DFT results

r2SCAN shifted to the HSE06 gap gives monoclinic K5NaO3 in C2/m an index of refraction at 43° to the a-axis for a wavelength of 589 nm of 1.81, a real part of the refractive index for E ∥ b at 589 nm of 1.97 and a principal refractive index at 589 nm (axis inclined 25° to c) of 1.99. r2SCAN shifted to the HSE06 gap predicts that RbPuO(PO4) in C2/c has a refractive index at 589 nm normal to the bc plane of 1.71, a real part of the refractive index for E ∥ b at 589 nm of 1.77 and a refractive index for 589 nm light polarised parallel to the c-axis of 2.18. r2SCAN shifted to the HSE06 gap gives tetragonal SrSiP2 in I-42d an ordinary-ray index of refraction at a wavelength of 589 nm of 3.31 and a refractive index for 589 nm light polarised parallel to the c-axis of 3.02. r2SCAN+rVV10 shifted to the HSE06 gap gives triclinic C16H12Mn3N2O16 in P-1 an index of refraction at 21° to the a-axis for a wavelength of 589 nm of 1.62, a refractive index n at 52° from [010] (λ = 589 nm) of 1.90 and a principal refractive index at 589 nm (axis inclined 30° to c) of 1.94. r2SCAN shifted to the HSE06 gap predicts that monoclinic CaSbF5 in Cc has a principal refractive index at 589 nm (axis inclined 29° to c) of 1.53, an index of refraction at 47° to the a-axis for a wavelength of 589 nm of 1.59 and a real part of the refractive index for E ∥ b at 589 nm of 1.60. r2SCAN+rVV10 shifted to the HSE06 gap gives monoclinic C15H20O2 in Cc a principal refractive index at 589 nm (axis inclined 39° to c) of 1.59, an index of refraction at 17° to the a-axis for a wavelength of 589 nm of 1.69 and a real part of the refractive index for E ∥ b at 589 nm of 1.73. r2SCAN+rVV10 shifted to the HSE06 gap gives rhombohedral SrMgBiI in R-3m an ordinary-ray index of refraction at a wavelength of 589 nm of 3.26 and a refractive index for 589 nm light polarised parallel to the c-axis of 2.90. r2SCAN shifted to the HSE06 gap gives NaAlP2S6 in Fdd2 a RI at 589 nm (along a) of 2.14, a real part of the refractive index for E ∥ b at 589 nm of 2.22 and a refractive index for 589 nm light polarised parallel to the c-axis of 2.36. r2SCAN+rVV10 shifted to the HSE06 gap predicts that monoclinic Bi3Te4O10Cl5 in C2/m has a principal refractive index at 589 nm (axis inclined 45° to c) of 2.22, an index of refraction at 37° to the a-axis for a wavelength of 589 nm of 2.38 and a real part of the refractive index for E ∥ b at 589 nm of 2.38. r2SCAN shifted to the HSE06 gap gives Ba8SrCa3W4O24 in P-1 an index of refraction at 40° to the a-axis for a wavelength of 589 nm of 2.09, a principal refractive index at 589 nm (axis inclined 26° to c) of 2.09 and a refractive index n at 29° from [010] (λ = 589 nm) of 2.10. r2SCAN+rVV10 shifted to the HSE06 gap predicts that C12H8AgF6N6P in P-1 has a refractive index n at 13° from [010] (λ = 589 nm) of 0.83, a principal refractive index at 589 nm (axis inclined 40° to c) of 1.53 and an index of refraction at 25° to the a-axis for a wavelength of 589 nm of 2.06. r2SCAN+U shifted to the HSE06 gap gives CrTi2O5 in P-1 a refractive index n at 47° from [010] (λ = 589 nm) of 2.36, a principal refractive index at 589 nm (axis inclined 25° to c) of 2.44 and an index of refraction at 10° to the a-axis for a wavelength of 589 nm of 2.66. r2SCAN+rVV10 shifted to the HSE06 gap predicts that orthorhombic Cs2NaLiTe2 in Ibam has a RI at 589 nm (along a) of 2.22, a real part of the refractive index for E ∥ b at 589 nm of 2.21 and a refractive index for 589 nm light polarised parallel to the c-axis of 2.22. r2SCAN+rVV10 shifted to the HSE06 gap predicts that triclinic C15H15FN4O4 in P-1 has a refractive index n at 11° from [010] (λ = 589 nm) of 1.49, a principal refractive index at 589 nm (axis inclined 26° to c) of 1.88 and an index of refraction at 55° to the a-axis for a wavelength of 589 nm of 1.93. r2SCAN shifted to the HSE06 gap with spin–orbit coupling predicts that tetragonal CsPb2F5 in I4/mmm has an ordinary-ray index of refraction at a wavelength of 589 nm of 1.90 and a refractive index for 589 nm light polarised parallel to the c-axis of 1.81. r2SCAN shifted to the HSE06 gap gives monoclinic CuMnScSe3 in P21/m a principal refractive index at 589 nm (axis inclined 28° to c) of 3.39, a real part of the refractive index for E ∥ b at 589 nm of 3.55 and an index of refraction at 39° to the a-axis for a wavelength of 589 nm of 3.56. r2SCAN+rVV10 shifted to the HSE06 gap gives C5H8NO8PSr2 in P-1 a refractive index n at 40° from [010] (λ = 589 nm) of 1.58, a principal refractive index at 589 nm (axis inclined 20° to c) of 1.64 and a refractive index n at 50° from [010] (λ = 589 nm) of 1.66. r2SCAN+rVV10 shifted to the HSE06 gap gives orthorhombic Na2AgMgBr5 in Cmc21 a RI at 589 nm (along a) of 1.84, a real part of the refractive index for E ∥ b at 589 nm of 1.87 and a refractive index for 589 nm light polarised parallel to the c-axis of 1.87. r2SCAN shifted to the HSE06 gap with spin–orbit coupling gives rhombohedral RbAtBr2 in R-3m an ordinary-ray index of refraction at a wavelength of 589 nm of 1.56 and a refractive index for 589 nm light polarised parallel to the c-axis of 2.21. r2SCAN shifted to the HSE06 gap gives BiCdIrO6 in P-31c an ordinary-ray index of refraction at a wavelength of 589 nm of 3.07 and a refractive index for 589 nm light polarised parallel to the c-axis of 2.75. r2SCAN shifted to the HSE06 gap gives ScVO4 in P21/c an index of refraction at 7° to the a-axis for a wavelength of 589 nm of 2.85, a real part of the refractive index for E ∥ b at 589 nm of 2.93 and a refractive index at 589 nm approximately along c* of 3.22. r2SCAN+rVV10 shifted to the HSE06 gap predicts that triclinic C16H12ClFN2 in P-1 has a principal refractive index at 589 nm (axis inclined 24° to c) of 1.74, a n (λ = 589 nm, E nearly ⊥ bc) of 1.95 and a refractive index n at 45° from [010] (λ = 589 nm) of 2.03. r2SCAN shifted to the HSE06 gap gives K3Pm2SmO6 in C2/m an index of refraction at 589 nm for light polarized perpendicular to the ab-plane of 1.80, a RI at 589 nm (along a) of 1.89 and a real part of the refractive index for E ∥ b at 589 nm of 1.89. r2SCAN+U shifted to the HSE06 gap predicts that triclinic MnP2O7 in P-1 has a refractive index n at 46° from [010] (λ = 589 nm) of 1.91, a principal refractive index at 589 nm (axis inclined 20° to c) of 2.00 and an index of refraction at 31° to the a-axis for a wavelength of 589 nm of 2.06.